Task: estimate the ωB97M(2)//PBE0-D3(BJ) result for the gas-phase reaction MoOF3 + H2 → Mo(O)HF2 + HF (remark: not checked against measurements).
Answer: Δ‡H (one step, 298 K, from separated reactants) 93.1 kJ mol⁻¹

Q: What does ωB97M-V//ωB97X-D3(BJ) give for the gas-phase reaction HN(CH3)2 + Si(NH2)4 → NH3 + Si(NH2)3(N(CH3)2) (second reactant: a molecular model of an amino group; surface modeled: silicon nitride)?
A: The Eckart-barrier tunneling enhancement factor at the highest saddle point at 100 °C is 3.5, the Eckart-barrier tunneling enhancement factor at the highest saddle point at 200 °C is 2.1, the Eckart-barrier tunneling enhancement factor at the highest saddle point at 300 °C is 1.6 and the Eckart-barrier tunneling enhancement factor at the highest saddle point at 400 °C is 1.4.

Task: estimate the DD-PBE0 on HSE06 geometries result for the complex formed by a F atom occupying a C lattice site and a P atom occupying a Si lattice site in 4H-SiC (P6₃mc, #186) (4H polytype, charge +1, spin 1/2, on the hexagonal site of Si and the quasi-cubic site of C, about C1 symmetry, nucleus: C with 1 P at 1.87 Å and 3 Si at 1.88 to 1.91 Å, 4.88 Å from the atom with the most spin).
Answer: ¹³C Fermi contact term a 31.7 MHz, dipolar part of the ¹³C hyperfine interaction, (A∥ − A_iso)/2 2.36 MHz and net spin within the atom's Voronoi cell 0.030 electrons

Q: What does RPBE//rev-vdW-DF2 give for the elementary step CH₂C(O)O* + * → CH₂* + CO₂* on Cu(111) (remark: not checked against measurements)?
A: The reaction energy for separately adsorbed reactants and products is -0.08 eV.

Task: estimate the PBE0-D3(BJ)//ωB97X-D3(BJ) result for the EI fragmentation AlH(NH₃) + e⁻ → [NH₃]⁺ + AlH + 2e⁻ (gas phase) (remark: not checked against measurements).
Answer: thermochemical threshold at 0 K 10.60 eV

Q: What does RPBE + transition-state theory with r2SCAN vibrations give for the Ru vacancy on hcp Ru(10-12) (ideal cut, lowest-energy termination) (remark: the same calculation in r2SCAN missed its lab check on pure metals' adatoms)?
A: The log10 of the surface-defect hopping diffusivity in cm²/s at 300 °C, transverse to [010] is -18.6, the log10 of the thickness–diffusivity product δD_s for surface diffusion perpendicular to [010] in cm³ s⁻¹ at 100 °C is -46.2, the log10 of the thickness–diffusivity product δD_s for surface diffusion perpendicular to [010] in cm³ s⁻¹ at 300 °C is -32.9 and the log10 of the thickness–diffusivity product δD_s for surface diffusion perpendicular to [010] in cm³ s⁻¹ at 400 °C is -29.2.

Task: estimate the B2GP-PLYP-D3(BJ)//ωB97X-D3(BJ) result for the gas-phase DEA channel InH(NH₂) + e⁻ → InH + NH₂⁻ (remark: not checked against measurements).
Answer: thermochemical threshold at 0 K 0.97 eV

Q: What does transition-state theory with Eckart tunneling on ωB97M-V//ωB97X-D3(BJ) give for the gas-phase reaction HfCp2Cl2 + cyclo[OSiH2OSiH2OSiH2] → Hf(OSiH2OSiH2OSiH2Cl)Cp2Cl (second reactant: a molecular model of a siloxane ring of three Si; surface modeled: silica) (remark: not checked against measurements)?
A: The log10 of the ratio of reaction rate to collision rate at 100 °C in the high-pressure limit is -19.3, the log10 of the ratio of reaction rate to collision rate at 200 °C in the high-pressure limit is -16.6, the log10 of the ratio of reaction rate to collision rate at 300 °C in the high-pressure limit is -14.9 and the log10 of the ratio of reaction rate to collision rate at 400 °C in the high-pressure limit is -13.6.

Q: What does r2SCAN+rVV10 give for the 10-cation-layer free-standing (112̄0) slab of hexagonal wurtzite AlN (P63mc) (with 1 adsorbed HCl per face in a 27 Å² surface unit cell) (remark: not checked against measurements)?
A: The ECN of cation layer 1 from each surface, averaged over the two sides is 3.4, the ECN of cation layer 2 from each surface, averaged over the two sides is 4.0, the ECN of cation layer 3 from each surface, averaged over the two sides is 4.0, the ECN of cation layer 4 from each surface, averaged over the two sides is 4.0 and the ECN of cation layer 5 from each surface, averaged over the two sides is 4.0.

Q: What does PBE0-D3(BJ)//ωB97X-D3(BJ) give for electron-impact dissociative attachment of RuOCl₃ gas forming RuOCl₂ and Cl⁻ (remark: not checked against measurements; a ground state's spin is unsure)?
A: The thermochemical threshold at 0 K is -1.12 eV.

Q: What does r2SCAN on r2SCAN+rVV10 geometries give for an N atom (bonded to 2 C and Mo; one of 4 alike) of gaseous tetrakis(dimethylamido)molybdenum (Mo(NMe2)4) (in the isolated-molecule limit)?
A: The ground-state partial charge on N from Bader analysis is -1.20 e and the final-state Bader charge of N, including the core-hole charge is -1.16 e.

Task: estimate the ωB97X-D3(BJ) result for gaseous HfF4(OMe2) (name: (dimethyl ether)tetrafluorohafnium).
Answer: shortest Hf–F bond length (central atom to ligand) 1.915 Å, max. central atom-ligand distance d(Hf-F) 1.928 Å, Hf–O separation 2.330 Å, smallest fluorine–hafnium–fluorine angle 99 °, max. bond angle F-Hf-F 120 ° and smallest F–Hf–O bond angle 80 °

Q: What does ωB97M(2)//PBE0-D3(BJ) give for the gas-phase reaction La(NH2)3 → La(NH2)2 + NH2 (remark: not checked against measurements)?
A: The BDE at 298 K is 386.0 kJ mol⁻¹.

Task: estimate the rev-vdW-DF2 result for C₂H₆ adsorbed on Ti₅Si₃(0001) exposing both Si and Ti atoms (remark: this method missed its lab check; the program warned about an electronic state).
Answer: binding energy to the surface (negative if bound) -0.38 eV and E_f (vs. CH₄(g), H₂(g)) 0.34 eV

Q: What does LAK ΔSCF on r2SCAN geometries give for a Ga atom (with a share of the trapped electrons; neighbours O at 1.81, 1.86 and 1.92 Å; nearest metal In at 2.59 Å; 2.5 Å from the defect) at interstitial H (charge -1; as a hydroxyl; nearest metals Zn at 2.4 Å, Zn at 2.5 Å, Ga at 2.5 Å, Ga at 2.5 Å and In at 2.8 Å) in InGaZnO₄ with an amorphous structure (remark: not checked against measurements; a learned potential made the glass; metals trap two of the electrons, and in HSE06 such forms are almost never as stable as charge +1; without the cell's charged background, about 0.2 eV higher per unit of positive charge)?
A: The Ga 2p core-level shift (CLS) from the mean Ga binding energy in the pristine film is -0.55 eV.

Task: estimate the B2GP-PLYP-D3(BJ)//ωB97X-D3(BJ) result for the gas-phase dissociative ionization e⁻ + SiF3(dmae) → SiF3 + dmae⁺ (rearranged) + 2 e⁻ (dmae: 2-dimethylaminoethoxo) (remark: not checked against measurements).
Answer: thermochemical threshold at 0 K 10.35 eV

Q: What does rev-vdW-DF2 give for CH₂C(O)CHCHCHCH adsorbed on the Ir(211) surface?
A: The shortest C–Ir bond length between adsorbate and surface is 2.00 Å, the shortest O–Ir bond length between adsorbate and surface is 2.08 Å, the longest C-C bond length in the adsorbate is 1.48 Å and the C–O bond length in the adsorbate is 1.30 Å.

Q: What does HSE06 give for a Ge atom occupying an Al lattice site in AlIn₃As₄ (P4̄3m, #215) (ordered compound, μi set to the pure elements) (remark: not checked against measurements)?
A: The formation energy (EF = Eg/2) is 1.21 eV, the energetically most favorable charge state, Fermi level halfway between VBM and CBM is 1 e and the ΔEf(q = +1) with the Fermi energy at the VBM is 0.69 eV.

Task: estimate the r2SCAN result for an O atom (bonded to 1 Ga and 2 Zn; 2.41 Å from the defect) at interstitial H (charge -1; as a hydroxyl; nearest metals Zn at 2.3 Å, Ga at 2.3 Å, Ga at 2.5 Å, Ga at 3.2 Å and Zn at 3.3 Å) in amorphous Ga-Zn oxide (Ga:Zn = 1:1) (remark: such values missed their lab check; a learned potential made the glass; it may ionize in a larger cell; metals trap two of the electrons, and in HSE06 such forms are almost never as stable as charge +1; includes a lasting rearrangement of the glass).
Answer: nuclear quadrupole coupling constant C_Q of ¹⁷O 5.99 MHz and ηQ 0.08

Task: estimate the PBEsol result for an isolated Ag adatom on H-passivated Si(111) with one H per top-layer Si atom (remark: the same calculation in r2SCAN+rVV10 missed its lab check on barriers).
Answer: lowest-barrier direction's hop activation energy 0.205 eV

Q: What does ωB97M-V//ωB97X-D3(BJ) give for the electron-induced heterolytic cleavage BBr₃ → BBr₂⁺ + Br⁻ in the gas phase (remark: not checked against measurements)?
A: The thermochemical threshold at 0 K is 8.03 eV.

Q: What does ωB97X-D3(BJ) give for the reactant complex of the gas-phase insertion Si(CH3)3(N(CH3)2) + SiH2 → CH3N(CH3)Si(CH3)2SiH2CH3 (S = 0)?
A: The silicon–carbon distance for the bond that the reaction cleaves is 1.86 Å, the Si-C Mayer bond order (bond broken by the reaction) is 1.19, the Si–Si distance (bond formed in the reaction) is 3.08 Å, the Si–Si Mayer bond order (bond formed in the reaction) is 0.06, the d(Si–C) for the bond formed by the reaction is 3.40 Å and the Si-C MBO (bond formed on reaction) is 0.00.

Q: What does r2SCAN-D4//PBE0-D3(BJ) give for the gas-phase reaction Cu(guan) → Cu + guan (guan: N,N'-diisopropyl-2-dimethylamidoguanidinato) (remark: not checked against measurements)?
A: The BDE at 298 K is 253.7 kJ mol⁻¹.

Task: estimate the transition-state theory on HSE06-D3(BJ)//r2SCAN+rVV10 result for the reaction [C2H5O]* + Hf(NMe2)4 → NMe2* + [C2H5O]Hf(NMe2)3 (Hf(NMe2)4 = tetrakis(dimethylamido)hafnium) at a full inhibitor layer of ethanol (bound by EtOH + OH* → C2H5O* + H2O; 3.4 per nm²), less one molecule per cell, on amorphous MoO₃ with 4.1 × 10¹⁴ OH/cm² (model of Mo native oxide) (1.46 nm² surface unit cell, gas-phase pressure of 10 Pa) (remark: not checked against measurements; a higher saddle may lie on the way; a structure isn't fully relaxed; from a constrained structure, not a true saddle; its electronic state is in doubt; one patch of a glass that a learned potential made; with estimated vibrations).
Answer: decadic logarithm of the rate coefficient in s⁻¹ for reaction out of the adsorbed state at 250 °C 5.9